At the GGA-PBEsol level, a (001)-cut slab of ScTiIr (about 8 Å thick (on the ordered crystal's own axes)) shows a unit cell dimension a of 4.276 Å, a lattice constant b of 6.463 Å, a ⟨dNN⟩ of 2.512 Å and a thickness between the outermost atoms of 6.471 Å.

Measurements on CoSe2 (trogtalite, Pa-3) find a density of 7.12 g/cm³ (calculated from X-ray cell). At the r²SCAN level, CoSe2 (space group No. 12) shows a unit cell dimension a of 17.84 Å, a lattice constant b of 3.541 Å, a c-axis length of 4.883 Å, a crystallographic density Dx of 7.007 g/cm³, a ⟨dNN⟩ of 2.349 Å and a conventional unit cell angle β of 90.33 deg.

At the r2SCAN+D3(BJ) level, a Br_Se center in CdHg2S2Se (space group No. 5) (1 in 4) shows a unit cell dimension a of 6.995 Å, a lattice constant b of 4.175 Å, a c-axis length of 9.843 Å, an average distance from the dopant site to its 2 nearest neighbors of 2.752 Å and a lattice volume change on a per-atom basis of -1.459 %.

At the r²SCAN level, PdCuZn2 (space group No. 123) shows a unit cell dimension a of 3.863 Å and a c-axis length of 3.560 Å.

According to HSE, a Cu_Si center in SiO2 (space group No. 182) (1 in 12) has a unit cell dimension a of 5.060 Å, a c-axis length of 8.649 Å, an average distance from the dopant site to its 4 nearest neighbors of 1.787 Å and a lattice volume change on a per-atom basis of 0.345 %.

At the r²SCAN level, SrCu3 (space group No. 166) shows a unit cell dimension a of 4.176 Å and a c-axis length of 15.74 Å.

At the r²SCAN level, a Si_Bi center (next to 8 Bi and 4 Ca) in CaLaBi6 (space group No. 123) (1 in 24) shows a unit cell dimension a of 4.885 Å, a c-axis length of 10.28 Å, an average distance from the dopant site to its 12 nearest neighbors of 3.381 Å and a lattice volume change on a per-atom basis of -1.415 %.

At the rVV10 level, a Cl_S center (site 1 of 2) in CrS2 (space group No. 160) (1 in 32) shows a unit cell dimension a of 3.093 Å, a c-axis length of 18.20 Å, an average distance from the dopant site to its 3 nearest neighbors of 2.420 Å and a lattice volume change on a per-atom basis of 0.570 %.

According to r²SCAN, a Sn_Ga center (11-fold site) in YZnGa5 (space group No. 123) (1 in 20) has a unit cell dimension a of 4.430 Å, a c-axis length of 6.855 Å, an average distance from the dopant site to its 11 nearest neighbors of 3.051 Å and a lattice volume change on a per-atom basis of 1.901 %.

At the r²SCAN level, Ca substituting for Mg (site 1 of 4) in Mg9In2Al (space group P4/mmm) (1 in 36) shows a unit cell dimension a of 4.459 Å, a c-axis length of 13.29 Å, an average distance from the dopant site to its 12 nearest neighbors of 3.196 Å and a lattice volume change on a per-atom basis of 1.378 %.

According to r²SCAN, a Sr_Y center (next to 12 Ni and 4 Y) in Y3Ni8Ag (space group No. 160) (1 in 9) has a unit cell dimension a of 4.968 Å, a c-axis length of 24.53 Å, an average distance from the dopant site to its 16 nearest neighbors of 3.021 Å and a lattice volume change on a per-atom basis of 0.682 %.

According to r²SCAN, a Br_N center in B1 YN (1 in 16) has a unit cell dimension a of 4.949 Å, an average distance from the dopant site to its 6 nearest neighbors of 2.690 Å and a lattice volume change on a per-atom basis of 3.314 %.

At the HSE level, a P_O center (next to 1 Mn and 2 Ti) in TiMnO4 (space group No. 14) (1 in 24) shows a unit cell dimension a of 5.637 Å, a lattice constant b of 4.715 Å, a c-axis length of 5.442 Å, an average distance from the dopant site to its 3 nearest neighbors of 1.593 Å and a lattice volume change on a per-atom basis of 12.21 %.

At the GGA-PBEsol level, an Ag_Hg center in RbNaHg2Br6 (space group No. 148) (1 in 8) shows a unit cell dimension a of 7.096 Å, a c-axis length of 24.85 Å, an average distance from the dopant site to its 6 nearest neighbors of 2.737 Å and a lattice volume change on a per-atom basis of -0.542 %.

According to r²SCAN, Al4NPAs2 (space group No. 25) has a unit cell dimension a of 3.743 Å, a lattice constant b of 7.580 Å and a c-axis length of 5.214 Å.

According to r²SCAN, Ta2W (space group P-3m1) has a unit cell dimension a of 4.579 Å, a c-axis length of 2.846 Å, a crystallographic density Dx of 17.54 g/cm³, a ⟨dNN⟩ of 2.792 Å and a shortest interatomic distance of 2.792 Å.